Task: estimate the GGA-PBE result for the corundum-type Ga2O3 (0001) surface (9.1 Å film).
Answer: mean distance to the closest neighbouring atom 1.899 Å, slab thickness between the outermost nuclei 6.958 Å and smallest interatomic separation 1.798 Å

Task: estimate the GGA-PBE result for the C11b WSi2 (1 0 1) surface (14.9 Å film).
Answer: mean distance to the closest neighbouring atom 2.583 Å, slab thickness between the outermost nuclei 13.75 Å and smallest interatomic separation 2.544 Å

Q: What does GGA-PBEsol give for the (110) surface of NbC (F-43m) (5.1 Å film)?
A: The mean distance to the closest neighbouring atom is 2.025 Å, the slab thickness between the outermost nuclei is 3.543 Å and the smallest interatomic separation is 2.007 Å.

Q: What does GGA-PBE give for the rock-salt YBi (0 0 1) surface (Fm-3m) (12.7 Å film)?
A: The mean distance to the closest neighbouring atom is 3.121 Å, the slab thickness between the outermost nuclei is 9.833 Å and the smallest interatomic separation is 3.068 Å.

Task: estimate the GGA-PBE result for the SrCa2MgPb2 (1 0 0) surface (Pmn2_1) (7.6 Å film).
Answer: mean distance to the closest neighbouring atom 3.092 Å, slab thickness between the outermost nuclei 6.120 Å and smallest interatomic separation 2.852 Å

Task: estimate the GGA-PBEsol result for the (001) surface of HfTiSi (Cmcm) (8.6 Å film).
Answer: mean distance to the closest neighbouring atom 2.645 Å, slab thickness between the outermost nuclei 6.322 Å and smallest interatomic separation 2.595 Å

Task: estimate the GGA-PBE result for the NbSiC2 (11-20) surface (P3m1) (6.4 Å film).
Answer: mean distance to the closest neighbouring atom 1.898 Å, slab thickness between the outermost nuclei 4.948 Å and smallest interatomic separation 1.814 Å

Task: estimate the GGA-PBEsol result for the HfSe2 (0 0 1) surface (P2_1/c) (12.9 Å film).
Answer: mean distance to the closest neighbouring atom 2.578 Å, slab thickness between the outermost nuclei 12.31 Å and smallest interatomic separation 2.452 Å

Task: estimate the GGA-PBEsol result for the GdCuAl3 (1 0 0) surface (I4mm) (6.2 Å film).
Answer: mean distance to the closest neighbouring atom 2.547 Å, slab thickness between the outermost nuclei 4.476 Å and smallest interatomic separation 2.319 Å

Task: estimate the GGA-PBE result for the (100) surface of Ta4WC5 (I4/m) (10.6 Å film).
Answer: mean distance to the closest neighbouring atom 2.126 Å, slab thickness between the outermost nuclei 9.999 Å and smallest interatomic separation 2.030 Å

Q: What does GGA-PBE give for the TiN (0 0 1) surface (6.4 Å film)?
A: The mean distance to the closest neighbouring atom is 2.061 Å, the slab thickness between the outermost nuclei is 4.392 Å and the smallest interatomic separation is 1.992 Å.

Q: What does GGA-PBEsol give for the ordered Ga0.5Sc0.5N (11-20) surface (R3m) (6.6 Å film)?
A: The mean distance to the closest neighbouring atom is 1.932 Å, the slab thickness between the outermost nuclei is 5.150 Å and the smallest interatomic separation is 1.859 Å.